Simulation summary

1. zinc-blende InP (space group F-43m), N on P's site, in its lowest form at each charge: r²SCAN principal value of the isotropic elastic dipole tensor, P, for q = 0 (positive = expansive) -10.7 eV
2. amorphous oxide with a metal composition of In:Ga:Zn = 4:2:3, Zn atom (bonded to 4 O; 2.95 Å from the defect) at interstitial H (charge -1; as H on metal; nearest metals Zn at 1.8 Å, In at 1.9 Å, Zn at 3.0 Å, Zn at 3.1 Å and In at 3.2 Å): HSE06 on r²SCAN geometries (remark: such values missed their lab check; a learned potential made the glass; usually not the lowest form at this charge) electric quadrupole interaction constant C_Q(⁶⁷Zn) -21.3 MHz
3. the reaction CH3N(C)CH2CH2NC* → CH3N(C)CH2CHNC* + H* on Al/Co-terminated CoAl(110): r²SCAN+rVV10//rev-vdW-DF2 (remark: not checked against measurements; the slab's lower magnetic state isn't used) ΔE of reaction with adsorbates at infinite separation 0.01 eV
4. InN (space group P63mc), inversion domain boundary of Holt's type on (10-10), after sliding sideways from the ideal structure: PBEsol on r²SCAN geometries (remark: not checked against measurements) planar fault energy 1952 mJ/m²
5. an isolated pair of neutral Si and Rb atoms, lowest electronic state found, head-on collision, by centre-of-mass energy: scalar-relativistic PBE0 (remark: not checked against measurements) apsis of the collision at 1000 eV 0.512 angstrom, apsis of the collision at 3000 eV 0.3347 angstrom
6. nitrogen incorporated in place of oxygen in the amorphous Ga₂O₃ network, O site, d(Ga–O) = 1.82, 1.91, 1.95 Å in the defect-free cell: HSE (remark: a learned potential made the glass; not checked against measurements, and a related check on crystals missed; one site in one model) transition level (+1/−1) above Ev 2.28 eV
7. MoCp2(NH) adsorbed on Mo/N-terminated β-Mo2N(001): rev-vdW-DF2 (remark: the program warned about an electronic state; some starts fell apart, so it may be short-lived) Bader net charge Q_ads -0.98 e, ΔΦ (after minus before adsorption) at one adsorbate per 1.62 nm² -0.67 eV, wavenumber of the stiffest harmonic adsorbate mode 3362 cm^-1
8. low-density amorphous structure of InGaZnO₄ at 4.75 grams per cubic centimetre, H atom (neighbours Ga at 1.63 Å (which has 3 O), In at 1.89 Å (4 O); nearest O at 2.72 and 2.76 Å) at an O vacancy holding one H (charge 0; as H on metal; the missing O was bonded to 2 In and 1 Ga; nearest metals Ga at 1.7 Å, In at 1.9 Å, Ga at 3.3 Å, In at 3.4 Å and Zn at 3.7 Å): HSE06 on r²SCAN geometries (remark: a learned potential made the glass; this form is never the stable one in HSE06) Ns↑ − Ns↓ in the atom's PAW sphere 0.002 electrons
9. zinc-blende InAs (space group F-43m), Al on In's site, neutral: HSE06 (partly with r²SCAN force constants) + T-matrix and Boltzmann transport (remark: the same calculation in r2SCAN missed its lab check) number density of defects degrading the 300 K lattice thermal conductivity by 10% 3.2e+19 cm⁻³, number density of defects degrading the 300 K lattice thermal conductivity by 50% 4.6e+20 cm⁻³
10. ZnSe, interstitial ruthenium atom (Ruᵢ), growth conditions chosen to minimise the dopant's formation energy, Ru chemical potential 0 eV referenced to the element: r²SCAN with HSE06 band edges (remark: a lower state may be missing; not checked against measurements) formation energy in the +2 charge state with the Fermi level at the valence band maximum 1.22 eV, formation energy in the +1 charge state with the Fermi level at the valence band maximum 2.13 eV, formation energy in the 0 charge state with the Fermi level at the valence band maximum 3.63 eV, formation energy in the -1 charge state with the Fermi level at the valence band maximum 6.41 eV, formation energy in the -2 charge state with the Fermi level at the valence band maximum 9.15 eV, defect formation enthalpy with the Fermi energy at midgap 3.34 eV
11. Mo_4/1T-HfS₂ (monolayer), unreacted adsorbed state: GGA-PBEsol (remark: the same calculation in r2SCAN+rVV10 missed its lab check; rests on an intact structure that is metastable against reacting with the surface; the flat form isn't level) energy of the heaped or upright form less the flat-lying form -0.61 eV
12. F on O's site in amorphous In-Ga-Zn oxide (In:Ga:Zn = 2:3:1), at an O site originally bonded to Ga at 1.84 Å, Ga at 1.85 Å, In at 2.16 Å: HISS (remark: a learned potential made the glass; not checked against measurements; one site in one model; the ion has left its site, so it's more like an interstitial near a neutral vacancy) transition level (+1/−1) below Ec -0.31 eV
13. La_Hf–V_O pair at the 180° (100) DW in polar o-phase HfO₂ (Pca2_1), same sign of tetragonal distortion in both domains, no polar-layer offset, defect of charge +1 at fractional coordinates (0, 0, 0) and (0.25, -0.25, -0.25) of the paraelectric parent, 3-coordinated oxygen site, wall area 51 Å² per defect: r²SCAN on r²SCAN+rVV10 geometries (remark: not checked against measurements; the wall slides freely from some places; the fixed cell favours places midway through a step; the wall is held partway through a step, so it depends on the defects' spacing; uncorrected for its images' field, which can attract the wall) binding energy of the defect to the domain wall, positive for attraction 0.119 eV
14. Rh2As (space group Fm-3m), r2SCAN structure: r²SCAN with spin–orbit coupling areal ballistic conductance for transport normal to the (001) plane 0.747 ×10¹⁵ S/m², areal ballistic conductance for transport normal to the (110) plane 0.708 ×10¹⁵ S/m², areal ballistic conductance for transport normal to the (111) plane 0.722 ×10¹⁵ S/m²
15. the gas-phase reaction CH3CH2OH + Si(NH2)4 → NH3 + Si(NH2)3(OCH2CH3), second reactant: a molecular model of an amino group; surface modeled: silicon nitride: ωB97M-V//ωB97X-D3(BJ) (remark: not checked against measurements) enthalpy of reaction at 298 K -48.2 kJ mol⁻¹, Gibbs free energy change for the reaction at 100 °C and 1 bar -49.7 kJ mol⁻¹, Gibbs free energy change for the reaction at 200 °C and 1 bar -49.1 kJ mol⁻¹, Gibbs free energy change for the reaction at 300 °C and 1 bar -48.4 kJ mol⁻¹, Gibbs free energy change for the reaction at 400 °C and 1 bar -47.6 kJ mol⁻¹
16. clean Ru(0001) surface, reaction Ru(tmm)(CO)3 → Ru(tmm)(CO)2* + CO* (Ru(tmm)(CO)3 = tricarbonyl(trimethylenemethane)ruthenium) at a full inhibitor layer of acetylacetone (enol) (bound by Hacac → C5H7O2* + ½ H2; 2.5 per nm²), less one molecule per cell,, supercell area of 1.57 nm²: rev-vdW-DF2//r²SCAN+rVV10 (remark: not checked against measurements) ΔE_rxn (separated reactants → adsorbed products) -2.31 eV